## amorphous As11Sb10Se79
r2SCAN+rVV10 results
remark: a learned potential made the glass
static dielectric constant: 14.4

## amorphous 33.3La2O3·53.3HfO2·13.3PbO
r2SCAN+rVV10 results
remark: a learned potential made the glass
harmonic heat capacity (500 K): 0.325 J/(g K)
harmonic heat capacity (600 K): 0.332 J/(g K)

## amorphous Hf0.59Zr0.41O1.286N0.476
r2SCAN+rVV10 results
remark: a learned potential made the glass
density: 8.07 g/cm³

## amorphous Hf90La10 oxide
r2SCAN+rVV10 results
remark: a learned potential made the glass
density: 9.08 g/cm³